First-principles data

Cr2RhWO8 (space group #65) | r2SCAN+U | maximum spin moment within an atomic sphere 2.27 μ_B
MoCrCo (space group #74) | r²SCAN | maximum spin moment within an atomic sphere 1.35 μ_B | average spin splitting in the highest 1 eV of occupied states 0.114 eV | average spin splitting within 1 eV above the conduction band minimum 0.17 eV | maximum current spin polarization 12 % | relative energy of the lowest-lying non-altermagnetic spin structure (lowest altermagnet taken as zero) 13 meV per magnetic atom